{"compound": "FeCo4Ga3", "space_group": "R-3m", "system": "Ni substituting for Co (8-fold site), 1 in 16", "method": "r2SCAN", "unit cell dimension a [Å]": 4.021, "lattice constant c [Å]": 19.88, "average distance from the dopant site to its 8 nearest neighbors [Å]": 2.480, "volumetric strain based on volume per atom [%]": 0.343}